First-principles data

[r2SCAN+rVV10] CaLa2Te4 in P2/m: mean onsite force constant of the calcium atoms = 58 N/m, mean onsite force constant of the lanthanum atoms = 99 N/m, mean onsite force constant of the tellurium atoms = 69 N/m